r2SCAN+D4 predicts that GeTe2 (P63/mmc) has a largest principal value of the plasma frequency tensor of 4.84 eV, an electron mean free path–resistivity product λρ_0 of 18.6 10⁻¹⁶ Ω m², a ρ × λ (best axis) of 13.1 10⁻¹⁶ Ω m² and a product of bulk resistivity and mean free path along the least favourable axis of 114.5 10⁻¹⁶ Ω m².
r2SCAN+D4 gives tetragonal LiZrAs (P4/nmm) a largest principal value of the plasma frequency tensor of 3.60 eV, an electron mean free path–resistivity product λρ_0 of 22.9 10⁻¹⁶ Ω m², a ρ × λ (best axis) of 17.7 10⁻¹⁶ Ω m² and a product of bulk resistivity and mean free path along the least favourable axis of 26.7 10⁻¹⁶ Ω m².
r2SCAN+rVV10 predicts that tetragonal YCu$_{2}$Ge$_{2}$ (I4/mmm) has a largest principal value of the plasma frequency tensor of 4.92 eV and a plasma frequency spread Δω$_{p}$ (max − min) of 0.51 eV.
r2SCAN+rVV10 predicts that hexagonal Hf$_{3}$N (P6$_{3}$22) has a largest principal value of the plasma frequency tensor of 2.89 eV.